Calculated properties

| compound | case | functional | remark | result |
|---|---|---|---|---|
| COOH on Rh(111) precovered with C5HF6O2 (hfac) at 1.3 per nm² | 1.57 nm² cell, hfac: hexafluoroacetylacetonate | RPBE//rev-vdW-DF2 | the same calculation in rev-vdW-DF2 missed its lab check on clean surfaces | formation energy (against H2O(g), CH4(g) and H2(g)) 2.00 eV |
| H(ads) on Ru(10-15) with 1.8 C5H4Et(ads) per nm² already present | 1.69 nm² cell | optB88-vdW//rev-vdW-DF2 | the same calculation in rev-vdW-DF2 missed its lab check on clean surfaces | formation energy (against H2(g)) -0.60 eV |